Computed values

crystal & space group & system & theory & volume per atom [A^3/atom] \\
\hline
ZnPdAu6 & I4/mmm, tetragonal & - & HSE06 & 16.8 \\
Al4Te4BrClI2 & P1, triclinic & - & r2SCAN+D3(BJ) & 35.4 \\
Y2HfInN & P4/mmm, tetragonal & - & SevenNet-0 (machine-learned potential) & 20.9 \\
Ba2Pb2As2O & I4/mmm & - & MACE-MPA-0 (machine-learned potential) & 29.7 \\
KRbI2O6 & Pm, monoclinic & - & r2SCAN & 18.2 \\
TiPtSSe3 & Pm, monoclinic & -0.75% biaxial strain parallel to (100) & BEEF-vdW & 23.1 \\
Sr4NiPtCu2P4 & Imm2, orthorhombic & - & r2SCAN+SOC & 20.8 \\
ordered Mg0.5Zn0.5O & C2/c, monoclinic & - & PBEsol & 10.6 \\
ordered Sc0.5In0.5N & P2/m, monoclinic & - & PBEsol & 11.8 \\
ordered Sc0.5Al0.5N & R-3m, rhombohedral & - & SCAN+rVV10 & 9.8 \\
Cd2BiSbO6 & R-3 & - & r2SCAN+rVV10 & 13.6 \\
PdZn5 & P2/m, monoclinic & - & BEEF-vdW & 14.9 \\
BeCd2ZnTe4 & R3m, rhombohedral & - & MS0 & 29.9 \\
CuAuAgIn & P42/mmc, tetragonal & - & HSE06 & 17.2 \\
Si3C2Ge & Imm2 & - & PBEsol & 12.9 \\
PdNi2InSb & P3m1, trigonal & at a pressure of 10 GPa & AM05 & 15.1 \\